Calculated properties

| crystal | symmetry | case | method | remark | quadrupole coupling eQVzz/h of ⁶³Cu [MHz] |
|---|---|---|---|---|---|
| α-quartz SiO2 | P3221 | Zr on Si's site next to interstitial Cu, charge 0, spin 1/2, about C1 symmetry, nucleus: Cu with 3 O at 2.13 to 2.44 Å and 1 Zr at 2.61 Å, part of the defect and with the most spin | PBEsol on HSE06 geometries | not checked against measurements; this charge is never the stable one | 8.22 |